compound & symmetry & case & method & result \\
\hline
(10-10) Ga$_2$AlAs$_3$ surface & P31m & thickness t = 6.0 Å & PBEsol & conduction band minimum below the vacuum level 4.6 eV \\
Ca2VO4 & Pbam & - & HSEsol & largest local spin magnetic moment μ$_{spin}$ 0.851 μB \\